Computed values

crystal & system & method & Al-N distance (bond that the reaction forms) [Å] & Al-N Mayer bond order (bond that the reaction forms) \\
\hline
product complex of the gas-phase ligand exchange Sb(N(CH3)2)3 + AlCl3 → Sb(N(CH3)2)2Cl + Al(N(CH3)2)Cl2 & singlet spin state & ωB97X-D3(BJ) & 1.86 & 0.83 \\